Simulation summary

According to HSE06, Ba₃ZnTiWO₉ (space group P6₃mc, #186) has an enthalpy of formation of -2.74 eV per atom.
At the HSEsol level, Mg8Hg8Cd16Se31S (space group Cm) shows an enthalpy of formation of -0.79 eV per atom.
At the r2SCAN level, LiLa2Ni4Ge3 (space group P-4m2) shows an enthalpy of formation of -0.60 eV per atom.
According to r²SCAN+rVV10, CaMg₂Bi₂ (space group P3̄m1, #164) has an enthalpy of formation of -0.70 eV per atom.
At the r²SCAN+rVV10 level, ilmenite KSbO₃ shows an enthalpy of formation of -1.83 eV per atom.
According to r2SCAN, La₅RuTe₄ (space group C2/m, #12) has an enthalpy of formation of -1.53 eV per atom.
According to r2SCAN, Cu₂ZnSiTe₂S₂ (space group C2, #5) has an enthalpy of formation of -0.41 eV per atom.
At the r2SCAN level, Ta₁₁Al₄ (space group P2/m, #10) shows an enthalpy of formation of -0.22 eV per atom.
At the r2SCAN level, RbDy₂Ag₃Te₅ (space group Cmcm, #63) shows an enthalpy of formation of -1.04 eV per atom.
At the HSE06 level, DyZnPO (space group R3̄m, #166) shows an enthalpy of formation of -2.01 eV per atom.
At the HSE06 level, MgV₂O₅ (space group Cmcm, #63) shows an enthalpy of formation of -2.71 eV per atom.
At the r2SCAN level, AuBe₈Ge₇As₁₆ (space group I4̄, #82) shows an enthalpy of formation of -0.19 eV per atom.
According to HSE06, In₂(CN₂)₃ (space group R3̄c, #167) has an enthalpy of formation of 0.07 eV per atom.
At the r2SCAN level, RuBe₁₆Sn₈Ge₇As₃₂ (space group P4̄, #81) shows an enthalpy of formation of -0.22 eV per atom.
According to r2SCAN, LaTiN2 (space group Pmmn) has an enthalpy of formation of -1.72 eV per atom.
According to r2SCAN, Dy₂Pd₂Si₃ (space group Cmcm, #63) has an enthalpy of formation of -0.96 eV per atom.
At the r²SCAN+rVV10 level, Mg₂Ag₅Cd (space group C2/m, #12) shows an enthalpy of formation of -0.13 eV per atom.
At the r2SCAN level, Li6Si2O7 (space group P-421m) shows an enthalpy of formation of -2.61 eV per atom.
According to r²SCAN+rVV10, Mg₂Al₂Te₂S₃ (space group P3̄m1, #164) has an enthalpy of formation of -1.16 eV per atom.
At the r²SCAN+rVV10 level, CsBa2As5 (space group Cmc21) shows an enthalpy of formation of -0.92 eV per atom.
At the PBEsol level, TiV₂ (space group I4/mmm, #139) shows an enthalpy of formation of 0.04 eV per atom.
At the r2SCAN level, SrSiTeO₆ (space group P312, #149) shows an enthalpy of formation of -2.31 eV per atom.
According to r2SCAN, YF₂ (space group I4/mmm, #139) has an enthalpy of formation of -3.63 eV per atom.
According to r²SCAN+rVV10, Y₃HgSe₂ (space group P3̄m1, #164) has an enthalpy of formation of -1.57 eV per atom.
At the r2SCAN level, ScNi₄Sn (space group F4̄3m, #216) shows an enthalpy of formation of -0.38 eV per atom.
At the r2SCAN level, PrNiGe (space group I4₁md, #109) shows an enthalpy of formation of -0.75 eV per atom.
At the r2SCAN level, SrZrN₂ (space group R3̄m, #166) shows an enthalpy of formation of -1.56 eV per atom.
At the r2SCAN level, Y₂SiSe (space group I4₁/amd, #141) shows an enthalpy of formation of -1.53 eV per atom.
According to r2SCAN, Zr₂Mn₃Ni (space group R3̄m, #166) has an enthalpy of formation of -0.25 eV per atom.
At the HSE06 level, GaAl₂As₃ (space group Cc, #9) shows an enthalpy of formation of -0.56 eV per atom.
According to r²SCAN+U+rVV10, Li4Fe3GaO8 (space group P-4m2) has an enthalpy of formation of -2.02 eV per atom.
At the r²SCAN+rVV10 level, Ba₂TmGaSe₅ (space group Cmc2₁, #36) shows an enthalpy of formation of -1.93 eV per atom.